When tetragonal CoKO2 (No. 122) (transition: Néel) is calculated with r²SCAN linear response, Monte Carlo, the Néel temperature from linear-response theory is 825 K.